Simulation summary

compound, symmetry, case, method, remark, result
AlN, -, "point defect Ti_Al, charge -1, spin 1, about C3v symmetry", DD-PBE0 on HSE06 geometries, -, net spin on all the Al atoms 0.17 electrons; net spin on all the N atoms 0.24 electrons; net spin on all the Ti atoms 1.59 electrons
wurtzite GaN, P63mc, "Al on Ga's site next to Cd on Ga's site, charge 0, spin 1/2, about Cs symmetry", DD-PBE0 on HSE06 geometries, -, net spin on all the Al atoms 0.00 electrons; net spin on all the Cd atoms 0.04 electrons; net spin on all the Ga atoms -0.02 electrons; net spin on all the N atoms 0.98 electrons
corundum (Al₂O₃), -, "Mg_Al–Mg_Al pair, charge +1, spin 3/2, about C1 symmetry", HSE06, the ground state is unsure, net spin on all the Al atoms -0.05 electrons; net spin on all the Mg atoms 0.01 electrons; net spin on all the O atoms 3.04 electrons
bixbyite In₂O₃, -, "Al_In–Mo_In pair, charge +2, spin 1/2, on the In site with 6 O at a mean 2.18 Å and the In site with 6 O at a mean 2.19 Å, about C1 symmetry", DD-PBE0 on HSE06 geometries, -, net spin on all the Al atoms 0.00 electrons; net spin on all the In atoms 0.03 electrons; net spin on all the Mo atoms 0.82 electrons; net spin on all the O atoms 0.15 electrons